| compound | system | theory | remark | typical Ir–Ir nearest-neighbor distance [angstrom] | typical separation between each Ir atom and its closest Ta atom [angstrom] | typical Ta–Ta nearest-neighbor distance [angstrom] |
|---|---|---|---|---|---|---|
| structurally amorphous Ir$_{50}$Ta$_{50}$ | quenched from the melt | PBEsol | a learned potential made the glass | 2.68 | 2.57 | 2.88 |
| structurally amorphous Ir$_{35}$Ta$_{65}$ | quenched from the melt | PBEsol | not fully relaxed; a learned potential made the glass | 2.74 | 2.56 | 2.77 |